DFT results

[r²SCAN] Ti-Ni-Al compound Ti2Ni2Al in P4/mbm, no. 127, (100)-oriented surface, t_film = 13.4 Å: work function = 3.85 eV
[GGA-PBEsol] Ga-Bi compound Ga3Bi in P63/mmc, no. 194, (10-10)-oriented surface, t_film = 5.7 Å: work function = 4.33 eV
[HSE] lanthanum yttrium selenide (La4YSe5) in I4/mmm, no. 139, (110)-oriented surface, t_film = 11.9 Å: work function = 2.46 eV
[HSE] CaMgAuIn in Cmc21, (110) surface, 8.2 Å film: work function = 3.93 eV
[PBEsol+D3(BJ)] Mg-Zn compound Mg4Zn3 in P63/m, no. 176, (0001)-oriented surface, t_film = 9.2 Å: work function = 3.89 eV
[PBEsol+SOC] Ce1 H2 O6 P2, La substitutional on Ce (La_{Ce}) in a sheet, sublattice concentration 1/4: work function = 6.85 eV
[GGA-PBEsol] Ag-Cu-Au-Sn compound AgCuAu2Sn2 in Cmme, no. 67, (010)-oriented surface, t_film = 13.3 Å: work function = 4.59 eV
[GGA-PBEsol] vanadium niobium oxide (VNbO4) in C2/m, no. 12, (001)-oriented surface, t_film = 12.5 Å: work function = 3.79 eV
[HSE] titanium silicide (Ti5Si) in Cmmm, no. 65, (100)-oriented surface, t_film = 3.9 Å: work function = 3.68 eV
[DFT-LDA] titanium molybdenum germanide (TiMoGe4), (110)-oriented slab, ~8 Å thick, indexed on the ordered crystal's axes, outermost Ge replaced by Al: work function = 4.23 eV
[GGA-PBEsol] YPdAuAg in I-4m2, (100) surface, 4.2 Å film: work function = 4.06 eV
[HSE] Ti2MoC3 in Pnma, (001) surface, 9.1 Å film: work function = 4.22 eV